single interstitial Li atom in a-HfAl2O5, charge state +1, EF at midgap, averaged over the lowest-energy site of each cell by HSE06 on r²SCAN geometries (remark: not checked against measurements; a learned potential made the glass; the glass settled further in some cells) → incorporation energy relative to an isolated Li atom -4.10 eV
Ga dangling bond (backed by three N) with Ge in place of the Ga near the interface of HfO2 on GaN(0001), interface 1 (HfO2 on Ga-polar GaN(0001)), 0.7 Å into the GaN by HSE06 (remark: one site in one model; this method missed its lab check) → one third of the trace of the 73Ge hyperfine tensor A, atom with the most spin, charge state +1 -431.6 MHz
reaction Cu(Me-amd)* → Cu(CH3NC(CH3)NCH2)* + H* on Al-terminated θ-CuAl2(001) precovered with 15.7 Al per nm², 1.46 nm² cell, Me-amd: N,N'-dimethylacetamidinate by optB88-vdW//rev-vdW-DF2 (remark: the same calculation in rev-vdW-DF2 missed its lab check on clean surfaces' barriers; the surface itself rearranges; no saddle was found on the path) → E_max of the proposed path vs. gas-phase reactant -3.34 eV
bare Ir(111), adsorbed product of the step OMe* → H2C=O* + H* (earlier: OMe is adsorbed alone), coverage 0.98 per nm² by r²SCAN on r²SCAN+rVV10 geometries (remark: the product may have lower forms) → work function Φ of the adsorbate/substrate system 5.28 eV